r2SCAN+rVV10 gives NpSrK2S4 in P2/m, #10 a ΔE_f of -1.92 eV per atom.